DFT results

With r²SCAN, we obtain for Eu_K in rhombohedral perovskite KNbO3 (substitution level 1/9) a calculated width of the largest electronic gap close to E_F of 1.921 eV and a calculated E_gap (HOMO-LUMO) of 0.000 eV.
Calculations on neutral As_i in AsFeO4 in No. 5 (24 atoms/cell) with HLE17 yield a calculated width of the largest electronic gap close to E_F of 1.170 eV and a calculated E_gap (HOMO-LUMO) of 0.029 eV.
With HSE, we obtain for Mg2SSe4Zn3 in No. 160 a calculated width of the largest electronic gap close to E_F of 2.705 eV and a calculated E_gap (HOMO-LUMO) of 2.705 eV.
With PBEsol+D3(BJ), we obtain for Ga_C in cubic diamond (C) (substitution level 1/54) a calculated width of the largest electronic gap close to E_F of 3.031 eV and a calculated E_gap (HOMO-LUMO) of 0.000 eV. Measurements on undoped C (diamond, Fd-3m) find a band gap of 5.4 eV (0 K).
With r2SCAN+D4, we obtain for neutral V_Zn (site 2 of 3) in Cd2Mg3S8Zn3 in No. 6 (32 atoms/cell) (remark: doubtful: the cell, or its vacuum, may be too small for this result) a calculated width of the largest electronic gap close to E_F of 2.125 eV and a calculated E_gap (HOMO-LUMO) of 2.125 eV.
With r2SCAN+D3(BJ), we obtain for alpha-As2Te3 in C2/m a calculated width of the largest electronic gap close to E_F of 0.576 eV and a calculated E_gap (HOMO-LUMO) of 0.576 eV. Experimentally, it has a band gap of 1.0 eV (monoclinic, 0 K).
Calculations on Ti_Bi in BiBrO2Sr in No. 11 (substitution level 1/6) with HSE yield a calculated width of the largest electronic gap close to E_F of 2.923 eV, a calculated E_gap (HOMO-LUMO) of 2.923 eV, a total spin moment m_s of the cell of 1 Bohr magnetons and a largest atomic spin magnetic moment of 0.567 Bohr magnetons.
Calculations on P4SiSnZn2 in No. 82 with MN15 yield a calculated width of the largest electronic gap close to E_F of 3.308 eV and a calculated E_gap (HOMO-LUMO) of 3.308 eV.